DFT results

Compound; Space group; Theory; Formation energy [eV/atom]
Pb4Se5Sr; #71; PET-MAD-S 1.6 (machine-learned potential); -1.03
Ca2RhZn3; #166; rVV10; -0.43
L12 Au3Ni; -; revTPSS; 0.10
PbRh2SiY2; #74; r²SCAN; -0.82
AgAlSeSiTe3; #1; r²SCAN; -0.37
Al7As3Bi2P2; #160; SevenNet-l3i5 (machine-learned potential); -0.31
Sb3Sc4Se; #221; optB86b-vdW; -1.15
In4AlSb3P2; Cm; BEEF-vdW; -0.15
GaNiSc; #194; r²SCAN; -0.67
Pd2Cu3In; P-62m; AM05; -0.15
SrMgO2; P3121; SevenNet-0 (machine-learned potential); -2.64
AlAsGa3N3; #8; SevenNet-l3i5 (machine-learned potential); -0.33